crystal; space group; system; functional; remark; relaxation volume (192-site supercell) [Å³]; distance from the defect atom to the nearest Al atom [Å]; displacement of the Ar defect atom from the center of its site [Å]
tetragonal CuAl2 (copper dialuminide); I4/mcm; off-center Ar on Cu's site; DFT (r2SCAN); a host atom left its site as it relaxed; 26.8; 2.45; 0.93